Calculated properties

gas-phase ion-pair formation e⁻ + ScH(NEtMe)2 → ScH(NEtMe)⁻ (rearranged) + NEtMe⁺ (rearranged) + e⁻
functional: PBE0-D3(BJ)//ωB97X-D3(BJ)
remark: not checked against measurements
thermochemical threshold at 0 K: 8.37 eV

gas-phase dissociative electron attachment e⁻ + SbMe2(OiPr) → SbMe2⁻ + OiPr
functional: r2SCAN-D4//ωB97X-D3(BJ)
remark: not checked against measurements
thermochemical threshold at 0 K: 2.09 eV

gas-phase dissociative electron attachment e⁻ + Cu(acac)(thf) → Cu(thf) + acac⁻, acac: acetylacetonato, thf: tetrahydrofuran
functional: PBE0-D3(BJ)//ωB97X-D3(BJ)
remark: not checked against measurements
thermochemical threshold at 0 K: 1.14 eV

gas-phase dissociative ionization e⁻ + YH(OiPr)2 → YH(OiPr)⁺ + OiPr + 2 e⁻
functional: PBE0-D3(BJ)//ωB97X-D3(BJ)
remark: not checked against measurements
thermochemical threshold at 0 K: 10.41 eV

the gas-phase dissociative ionization e⁻ + Nb(iPr)Cl4 → NbCl4⁺ + iPr + 2 e⁻
functional: PBE0-D3(BJ)//ωB97X-D3(BJ)
remark: not checked against measurements
thermochemical threshold at 0 K: 9.13 eV

the gas-phase dissociative electron attachment e⁻ + Al(OEt)3 → Al(OEt)2⁻ + OEt
functional: CCSD(T)//ωB97X-D3(BJ)
remark: not checked against measurements; a structure keeps a stray imaginary mode
thermochemical threshold at 0 K: 3.40 eV

gas-phase dissociative electron attachment e⁻ + GeH3(hmds) → GeH2(hmds) + H⁻, hmds: bis(trimethylsilyl)amido
functional: PBE0-D3(BJ)//ωB97X-D3(BJ)
remark: not checked against measurements
thermochemical threshold at 0 K: 2.74 eV

gas-phase ion-pair channel Nb(isopropyl)Cl4 + e⁻ → NbCl4⁻ + isopropyl cation + e⁻
functional: PBE0-D3(BJ)//ωB97X-D3(BJ)
remark: not checked against measurements
thermochemical threshold at 0 K: 6.18 eV

gas-phase dissociative ionization SiF3(hmds) + e⁻ → SiF3 + hmds⁺ (rearranged) + 2 e⁻, hmds: bis(trimethylsilyl)amido
functional: r2SCAN-D4//ωB97X-D3(BJ)
remark: not checked against measurements
thermochemical threshold at 0 K: 10.81 eV

the gas-phase dissociative ionization e⁻ + AsMe2(NEt2) → AsMe(NEt2) + CH3⁺ + 2 e⁻
functional: B2GP-PLYP-D3(BJ)//ωB97X-D3(BJ)
remark: not checked against measurements
thermochemical threshold at 0 K: 12.27 eV

the gas-phase dissociative ionization e⁻ + Ti(vinyl)(NMe2)3 → Ti(NMe2)3⁺ + C2H3 + 2 e⁻
functional: r2SCAN-D4//ωB97X-D3(BJ)
remark: not checked against measurements
thermochemical threshold at 0 K: 8.50 eV

the gas-phase ion-pair formation e⁻ + MgCp(SiMe3) → MgCp⁻ + SiMe3⁺ + e⁻
functional: ωB97M-V//ωB97X-D3(BJ)
remark: not checked against measurements
thermochemical threshold at 0 K: 7.60 eV

gas-phase electron-impact dissociative ionization of Ru(allyl)Cl(CO) to RuCl(CO) + allyl⁺ + 2 e⁻
functional: CCSD(T)//ωB97X-D3(BJ)
remark: not checked against measurements; some of this molecule's thresholds have a large triples correction; a ground state's spin is unsure
thermochemical threshold at 0 K: 11.58 eV

gas-phase ion-pair formation e⁻ + Ru(CO)(PMe3) → Ru(PMe3)⁻ + CO⁺ + e⁻
functional: CCSD(T)//ωB97X-D3(BJ)
remark: not checked against measurements; some of this molecule's thresholds have a large triples correction; a ground state's spin is unsure
thermochemical threshold at 0 K: 15.78 eV

gas-phase DEA channel Co(CO)2(NO)(OH2) + e⁻ → Co(CO)2(OH2) + NO⁻
functional: CCSD(T)//ωB97X-D3(BJ)
remark: not checked against measurements; some of this molecule's thresholds have a large triples correction; spin-contaminated
thermochemical threshold at 0 K: 2.11 eV

process e⁻ + Cr(CO)4(OH2) → Cr(CO)3(OH2)⁻ + CO (DEA, gas phase)
functional: B2GP-PLYP-D3(BJ)//ωB97X-D3(BJ)
remark: not checked against measurements; the double hybrid and the other functionals disagree; a ground state's spin is unsure; spin-contaminated
thermochemical threshold at 0 K: 1.44 eV

the gas-phase dissociative electron attachment e⁻ + AsH(NEtMe)2 → AsH(NEtMe)⁻ + NEtMe
functional: B2GP-PLYP-D3(BJ)//ωB97X-D3(BJ)
remark: not checked against measurements
thermochemical threshold at 0 K: 1.42 eV

gas-phase dissociative electron attachment e⁻ + Sc(NMe2)2(OH) → Sc(NMe2)(OH)⁻ + NMe2
functional: PBE0-D3(BJ)//ωB97X-D3(BJ)
remark: not checked against measurements
thermochemical threshold at 0 K: 3.01 eV

polar dissociation of [MgBr2]2(g) into MgBr2⁺ and MgBr2⁻ by electron impact
functional: CCSD(T)//ωB97X-D3(BJ)
remark: not checked against measurements
thermochemical threshold at 0 K: 11.00 eV

the gas-phase dissociative ionization e⁻ + CoCp(CO)(OH2) → CoCp(OH2)⁺ + CO + 2 e⁻
functional: B2GP-PLYP-D3(BJ)//ωB97X-D3(BJ)
remark: not checked against measurements; a ground state's spin is unsure; spin-contaminated
thermochemical threshold at 0 K: 7.13 eV

gas-phase ion-pair formation e⁻ + Pt(CO)3(CNMe) → Pt(CO)2(CNMe)⁻ + CO⁺ + e⁻, CNMe: methyl isocyanide
functional: ωB97M-V//ωB97X-D3(BJ)
remark: not checked against measurements
thermochemical threshold at 0 K: 14.16 eV

gas-phase dissociative electron attachment e⁻ + Nb(iPr)F4 → Nb(iPr)F3 + F⁻
functional: PBE0-D3(BJ)//ωB97X-D3(BJ)
remark: not checked against measurements
thermochemical threshold at 0 K: 2.04 eV

Pt(CO)2⁻/Pt(CO)2(thf) DEA channel (gas phase, intact THF as the neutral fragment), thf: tetrahydrofuran
functional: r2SCAN-D4//ωB97X-D3(BJ)
remark: not checked against measurements
thermochemical threshold at 0 K: -0.75 eV

gas-phase dissociative ionization e⁻ + IrCp(vtms) → Ir(vtms) + Cp⁺ + 2 e⁻, vtms: vinyltrimethylsilane
functional: PBE0-D3(BJ)//ωB97X-D3(BJ)
remark: not checked against measurements
thermochemical threshold at 0 K: 12.52 eV

the gas-phase dissociative ionization e⁻ + SiF3(NMe2) → SiF3 + NMe2⁺ (rearranged) + 2 e⁻
functional: PBE0-D3(BJ)//ωB97X-D3(BJ)
remark: not checked against measurements
thermochemical threshold at 0 K: 10.20 eV

the gas-phase dissociative ionization e⁻ + MgH(NiPr2) → Mg(NiPr2)⁺ (rearranged) + H + 2 e⁻
functional: B2GP-PLYP-D3(BJ)//ωB97X-D3(BJ)
remark: not checked against measurements
thermochemical threshold at 0 K: 9.37 eV

gas-phase channel e⁻ + YCl3·C4H8O → YCl2·C4H8O + Cl⁺ + 2 e⁻, thf: tetrahydrofuran
functional: PBE0-D3(BJ)//ωB97X-D3(BJ)
remark: not checked against measurements
thermochemical threshold at 0 K: 18.57 eV

gas-phase dissociative ionization e⁻ + TiCl3(dmp) → TiCl3 + dmp⁺ (rearranged) + 2 e⁻, dmp: 3-dimethylaminopropyl
functional: ωB97M-V//ωB97X-D3(BJ)
remark: not checked against measurements
thermochemical threshold at 0 K: 7.58 eV

gas-phase dissociative ionization e⁻ + Mo(CO)5(NMe3) → Mo(CO)5⁺ + NMe3 + 2 e⁻
functional: PBE0-D3(BJ)//ωB97X-D3(BJ)
remark: not checked against measurements
thermochemical threshold at 0 K: 9.60 eV

gas-phase dissociative electron attachment e⁻ + AlMe3(AsH3) → AlMe2(AsH3)⁻ (as loosely held pieces) + CH3
functional: PBE0-D3(BJ)//ωB97X-D3(BJ)
remark: not checked against measurements; another form is lower in this method
thermochemical threshold at 0 K: 2.78 eV

the gas-phase dissociative electron attachment e⁻ + LaCl2(NHtBu) → LaCl(NHtBu) + Cl⁻
functional: r2SCAN-D4//ωB97X-D3(BJ)
remark: not checked against measurements
thermochemical threshold at 0 K: 1.71 eV

gas-phase dissociative electron attachment e⁻ + SeCl(NHtBu) → SeCl⁻ + NHtBu
functional: ωB97M-V//ωB97X-D3(BJ)
remark: not checked against measurements
thermochemical threshold at 0 K: 0.12 eV